Simulation summary

PBEsol gives cubic boron arsenide (2.5 GPa) a mean lattice thermal conductivity at 300 K of 1204 W/(m K) and a mean lattice thermal conductivity at 300 K with a single isotope of each element of 1378 W/(m K). In experiments on BAs (zincblende, F-43m) at ambient pressure, the thermal conductivity is 11.4 W/(cm K), or 1140 W/(m K).